Calculated properties

crystal	space group	case	functional	remark	result	experimental value
ZrRuN2	R-3m	+1% biaxial strain in the (0001) plane	PBE	-	strain energy 3.912 meV per atom; mean in-plane stress σ_∥ (positive = tensile) 5.991 GPa	-
MnReS4	P-1	-1.5% uniaxial strain along [001]	PBE+D3(BJ)	-	strain energy 2.748 meV per atom; uniaxial stress σ (positive in tension) -3.319 GPa	-
Sc₂Sb₂S₃Te₃	Cm, monoclinic	-	PET-OMat-S (machine-learned potential)	-	volume 29.7 Å³ per atom	-
AgBr	F-43m	-	PBE+D3(BJ)	-	Poisson's ratio ν_H in the Hill approximation 0.472; aggregate compressional wave velocity V_P 2.577 km/s; isotropic aggregate V_S 0.593 km/s; Debye temperature derived from elastic moduli 64.76 K	AgBr (Fm-3m): Poisson's ratio = 0.401 (isotropic-solid value), longitudinal speed of sound = 2.9 km/s, Debye temperature = 140 K (calorimetric, fit at T near theta/2)
β-lead(II) fluoride	-	-	GW (G0W0@PBE)	-	calculated minimum direct band gap 6.660 eV	band gap = 5.0 eV (cubic)
VOF₃ (vanadium(V) oxyfluoride)	P2₁/c, monoclinic	-0.75% (010) biaxial strain	PBE+D3(BJ)	-	maximum first-shell bond length around vanadium 1.878 angstrom; ε_⊥ (normal to the (010) plane) 0.575 %	-
WMoS2Se2	P-3m1	-0.5% uniaxial strain along [1-100]	r2SCAN+D3(BJ)	-	strain averaged over the two transverse directions 0.092 %	-
BaPbHf₂O₆	I4mm, tetragonal	-	PW91	-	calculated band gap 3.48 eV	-
HoFe3B3	P63/mmc	-	PBE	-	volume 12.0 Å³ per atom	-
CaSi2	I41/amd	-	PBEsol	-	ρ × λ parallel to the c axis 30.52 10⁻¹⁶ Ω m²; relative energy E_rel vs. the R3̄m (form 1) polymorph -7.42 meV per atom	-
TiSnGe₂O₈	Cmmm, orthorhombic	-	PBEsol	-	hole effective mass m_h* harmonically averaged over directions 1.464 m₀; modulus of rigidity (Hill average) 113.6 GPa; Young's modulus (Voigt–Reuss–Hill average) 290.6 GPa; Poisson's ratio ν_H in the Hill approximation 0.279; aggregate compressional wave velocity V_P 7.944 km/s	-
WMoS3Se	P3m1	+1% biaxial strain in the (0001) plane	GFN1-xTB (tight binding)	-	electron effective mass 0.83 m₀	-
NiCd₃	Pm3̄m, cubic	lattice parameters set to PdCd₃ values	r²SCAN	-	net spin moment 0.00 μB per atom	-
Sr₂Ti₂Sb₂OF₂	I4/mmm, tetragonal	+1% (001) biaxial strain	PBE	-	volume 20.2 Å³ per atom	-
LiCuInS3	Imm2	at 3 GPa	PBE	-	density of electronic states g(E) within roughly 0.2 eV on either side of the Fermi level 0.388 states/eV per atom	-
thortveitite (scandium disilicate)	-	-	PBE	-	hole effective mass m_h* harmonically averaged over directions 3.293 m₀	-
B2 TiRh	-	-	PBEsol	-	density of electronic states g(E) within roughly 0.2 eV on either side of the Fermi level 1.423 states/eV per atom; average Fermi velocity 3.543 10⁵ m/s	-
ZrWO5	I4mm	at 10 GPa	PBE0@PBE	-	calculated band gap 4.24 eV	-
EuSc2PdSi3	Pnma	-	PBE+U	-	volume 19.3 Å³ per atom	-
In2Ga3AlN6	P3m1	-	PBE	-	formation enthalpy -0.33 eV per atom	-
ilmenite-type sodium niobium oxide	-	-1% axial strain in the [112̄0] direction	PBE	-	strain averaged over the two transverse directions 0.320 %	-
4H-zinc(II) selenide	P6₃mc, hexagonal	+2.4% (0001) biaxial strain	PBEsol	doubtful	static dielectric constant ε_0 10.7	unstrained ZnSe (F-43m): static permittivity = 9.1 (unclamped)
VReS₄	-	isolated sheet	LDA (VWN)	-	calculated band gap 1.13 eV	-
Pb2NiWO6	Fm-3m	+1% uniaxial strain along [001]	PBEsol	-	highest spin magnetic moment among all atomic sites 1.587 μ_B; strain energy 0.520 meV per atom; uniaxial stress σ (positive in tension) 1.500 GPa	-
SnGe₂SiO₈	Imm2, orthorhombic	P = 4 GPa	rigid-ion Morse (force field)	-	volume 9.6 Å³ per atom	-
SnVS₄	P6̄m2, hexagonal	-	PBE+D3(BJ)	-	net spin moment 0.11 μB per atom	-
CdSnO₂	P4/nmm, tetragonal	-	MACE-MPA-0 (machine-learned potential)	-	volume 20.1 Å³ per atom	-
Pb₄S₂SeTe	Pmm2, orthorhombic	P = 2 GPa	rev-vdW-DF2	doubtful: the gap is so narrow that the bands may be crossed or inverted	calculated band gap 0.14 eV	-
NbW	Cmmm, orthorhombic	-	LAK	-	volume 17.5 Å³ per atom	-
Pb₂ZrTiO₆ (PZT 50/50)	I4mm, tetragonal	-	HSEsol	-	calculated minimum direct band gap 3.985 eV	-
ScCrFeCoO₆	R3, rhombohedral	applied [11̄00]–[0001] shear of +1.5%	PBEsol	-	net spin moment 0.80 μB per atom	-
BaCaHf2O6	P4/mmm	-	LDA	doubtful	hole effective mass m_h* harmonically averaged over directions 1.192 m₀	-